Computed values

PBEsol ΔSCF on HSE06 geometries gives a Zr atom (bonded to 1 H at 1.99 Å and 7 O at 2.07 to 2.44 Å; bonded to the added H; 3.6 Å into the orthorhombic Hf0.5Zr0.5O2 from the interface) at interstitial H (charge -1; 3.4 Å into the orthorhombic Hf0.5Zr0.5O2 from the interface) in a stack of (100)-oriented orthorhombic Hf0.5Zr0.5O2 on amorphous SiO2 (remark: atoms' shifts narrowly missed their lab check; one small model of the interface; the alloy is an ordered stand-in) a Zr 3d core-level shift relative to the same atom in the defect-free structure of -0.54 eV, a Zr 3d core-level shift in the initial-state approximation, with respect to the same atom in the absence of the defect of -0.39 eV and a final-state (screening) contribution to the Zr 3d binding energy shift relative to the same atom in the defect-free structure of -0.15 eV.
TASK on r²SCAN geometries gives Zr-substituted InGaZnO4 (R3m, 11.1% of the Ga sublattice, 1.4×10²¹ cm⁻³) (crystalline, Ga and Zn in distinct layers, ordered neutral dopants, lattice constants fixed at pristine r2SCAN values, SOC neglected) (remark: not checked against measurements) an EF − EC (rigid-band approximation, undoped host at the same electron concentration) of 1.249 eV and a DOS(EF) of the pristine host under equivalent rigid-band electron doping of 2.1e+21 per eV per cm³.
HSE06-D3(BJ)//r²SCAN+rVV10 predicts that the reaction AlH* + 2 F* → Al vacancy + AlHF2(g) at a top Al atom (originally bonded to 3 O and 3 F) on fluorine-passivated α-Al2O3(0001) with 15.3 fluorine atoms per nm² (surface area of 1.37 nm² per cell) (remark: not checked against measurements) has an energy change on desorption of the etch product of 4.12 eV.
r²SCAN+rVV10 predicts that the reaction Si2H6(g) → SiH3* + SiH3* (dissociative adsorption) at neighbouring atoms of two dimers in one row (bare Ge and bare Ge) on otherwise H-covered Si(001)-2×1 (2.36 nm² cell) has a zero-point energy correction to the activation energy from the adsorbed state of 0.00 eV, a change in the transition-state energy on including ZPE, versus separated reactants of 0.03 eV, a zero-point energy correction to the adsorption energy before reaction of 0.02 eV and a difference in zero-point energy between the product and the separated reactants (product minus reactants) of 0.05 eV.
r²SCAN on HSE06 geometries predicts that Ti on Si's site next to interstitial H in β-Si3N4 (P63/m) (charge -2, spin 1/2, about Cs symmetry, nucleus: Ti with 1 H at 1.78 Å and 4 N at 1.93 to 2.07 Å, part of the defect and with the most spin) (remark: not checked against measurements) has a quadrupole coupling constant eQV_zz/h for titanium-47 of -48.3 MHz.
LDA gives In-doped wurtzite GaN with In on 8.33% of cation sites ((0001) film, +3% biaxial strain, one Ga44In4N48 SQS) (remark: not checked against measurements) a static dielectric constant perpendicular to c at fixed strain of 11.09 and a low-frequency dielectric constant for E ∥ c, clamped cell of 11.53.
optB88-vdW//rev-vdW-DF2 predicts that NH3* on Si/Ti-terminated Ti5Si3(0001) (remark: the same calculation in rev-vdW-DF2 missed its lab check on binding energies; the program warned about an electronic state) has a harmonic Gibbs free energy of adsorption at 10 Pa and 200 °C of -0.11 eV, a harmonic Gibbs free energy of adsorption at 10 Pa and 300 °C of 0.11 eV and a harmonic Gibbs free energy of adsorption at 10 Pa and 400 °C of 0.33 eV.
HSE06 gives a near-interface Si dangling bond with three C back-bonds at SiO2/4H-SiC(11-20) (depth 0.8 Å in 4H-SiC, interface 2) (remark: one site in one model; this method failed its lab check) a Franck–Condon level for +1 → 0 above the valence band top of 4H-SiC of 2.44 eV, a relaxation energy after the vertical transition from charge +1 to 0 of 0.75 eV, a Franck–Condon level for 0 → +1 above the valence band top of 4H-SiC of 0.81 eV, a relaxation energy after the vertical transition from charge 0 to +1 of 0.88 eV and a mass-weighted displacement ΔQ between charge states +1 and 0 of 1.8 amu^½ Å.
transition-state theory on optB88-vdW//r²SCAN+rVV10 gives Mo(CO)6 adsorbed on a full inhibitor layer of trimethoxy(phenyl)silane (bound by SiPh(OMe)3 + H* → SiC8H11O2* + CH4O; 2.1 per nm²), less one molecule per cell, on OH-terminated amorphous SiO2 (4.1 OH nm⁻²) (10 Pa gas pressure, 1.45 nm² cell) (remark: not checked against measurements; one patch of a glass that a learned potential made; the reference layer relaxed to a lower form; the slab has a lower form; with estimated vibrations) a lg θeq for molecular adsorption at 250 °C, with no reactions considered of -4.1.
r²SCAN molecular dynamics predicts that one impact of a neutral 15 eV Ar atom on F/Si(100)-(2×1) (two F per dimer, one on each atom) (incident along the normal, aimed at a point 0.1 Å from the highest Si atom, on a line that passes 0.59 Å from F 1.5 Å above the top and 0.10 Å from Si at the top, slab at 0 K) (remark: one trajectory, not a mean) has a max. Ar depth relative to the highest host atom (positive below, negative above) of -1.35 Å, a smallest projectile–F internuclear distance during the collision of 1.72 Å, a smallest projectile–Si internuclear distance during the collision of 2.45 Å, a maximum Si recoil energy in the slab of 2.54 eV and a maximum F recoil energy in the slab of 8.50 eV.
ωB97X-D3(BJ) predicts that gaseous AlCl2(OSiH3) (name: dichloro(siloxo)aluminium) has a net Hirshfeld charge on the Al atom of 0.63 e, a Hirshfeld charge q(Cl) per atom of -0.19 e and a Hirshfeld charge on the siloxo ligand of -0.26 e.
r²SCAN+rVV10 gives the removal of one surface atom as ZnCl2(g) on OH-terminated a-InGaZnO4 (rearranged) after substitution of Cl for 1.7 OH per nm² (surface area of 1.16 nm² per cell) (remark: not checked against measurements; an upper bound; one patch of a glass that a learned potential made) a lowest removal energy found among the sites, with any ligands supplied by the surface of 4.57 eV.
rev-vdW-DF2 gives the reaction CH3Cl* → CH3* + Cl* on Ni(111) (remark: not checked against measurements) a ΔE_rxn (species adsorbed separately) of -1.47 eV.
r2SCAN predicts that brittle cleavage parallel to the (10-10) crystallographic plane of tantalum(III) nitride (P-6m2, #187) (isostructural with WC, split between atomic planes initially 1.70 Å apart, exposing N on one face and Ta on the opposite face) has a broken-bond density of 23.6 per nm² and a longitudinal stiffness coefficient C_nnnn along the plane normal n of 677 GPa.
LAK on r²SCAN geometries predicts that the F-43m phase of SiGe with Sb-for-Ge substitution at 6.25% of the Ge positions (doping level 1.5×10²¹ cm⁻³) (ordered alloy, neutral dopants in a periodic supercell, undoped r2SCAN lattice parameters, without SOC) (remark: the same calculation in HSE06 missed its lab check) has an optical effective mass for the same electron doping modeled by a rigid Fermi-level shift in the undoped host of 0.406 m_0 and an unscreened plasma frequency ħω_p (rigid-band model of the undoped host, same electron density) of 2.23 eV.
HSE06-D3//r²SCAN+rVV10 predicts that AlMe3 adsorbed on amorphous HfO2 with 6.7 OH per nm² (molecular adsorption, coverage 0.84 nm⁻²) (remark: not checked against measurements; one small patch, and a learned potential made the glass; counts from the monomer, though the vapour can be largely dimers; a bond of the surface opens) has a binding energy to the surface (negative if bound) of -1.69 eV.